tetragonal Cu2 Fe1 Pd3 in P4/mmm, no. 123 | DFT (PBEsol) (remark: without LO-TO splitting) | highest-frequency Γ mode without LO–TO splitting 226 cm-1
orthorhombic Au1 In1 Ni1 Pd1 in Pmmm, no. 47 | rev-vdW-DF2 (remark: without LO-TO splitting) | highest-frequency Γ mode without LO–TO splitting 197 cm-1
trigonal Be2 Cd1 Hg1 Te4 in P3m1, no. 156 | PET-OMat-S (machine-learned potential) (remark: without LO-TO splitting) | highest-frequency Γ mode without LO–TO splitting 468 cm-1
tetragonal As2 Ba1 Ir2 in I4/mmm, no. 139 | HISS (remark: without LO-TO splitting) | highest-frequency Γ mode without LO–TO splitting 279 cm-1
CaLaZnIn in F-43m | MACE-MPA-0 (machine-learned potential) (remark: without LO-TO splitting) | highest-frequency Γ mode without LO–TO splitting 157 cm-1
trigonal Mg1 S2 Se1 Zn2 in P3m1, no. 156 | PET-OMat-S (machine-learned potential) (remark: without LO-TO splitting) | highest-frequency Γ mode without LO–TO splitting 340 cm-1
La6Te4SO in C2/m, at 8 GPa | PET-MAD-S 1.6 (machine-learned potential) (remark: without LO-TO splitting) | highest-frequency Γ mode without LO–TO splitting 296 cm-1
tetragonal Ba1 La2 O2 in I4/mmm, no. 139 | HISS (remark: without LO-TO splitting) | highest-frequency Γ mode without LO–TO splitting 388 cm-1
rhombohedral Hf5 Si1 in R32, no. 155, lattice parameters set to Ti5Si values | r2SCAN meta-GGA (remark: without LO-TO splitting) | highest-frequency Γ mode without LO–TO splitting 437 cm-1
rhombohedral Ag1 Cl6 Na2 Rh1 in R3, no. 146 | r2SCAN meta-GGA (remark: without LO-TO splitting) | highest-frequency Γ mode without LO–TO splitting 309 cm-1
cubic Ca1 Cu4 In1 in F-43m, no. 216, +0.75% strain applied along the [001] axis | HSE03 (remark: without LO-TO splitting) | highest-frequency Γ mode without LO–TO splitting 231 cm-1
orthorhombic Cu2 Ni1 Sc3 in Cmmm, no. 65, at 6 GPa | DFT (PBEsol) (remark: without LO-TO splitting) | highest-frequency Γ mode without LO–TO splitting 258 cm-1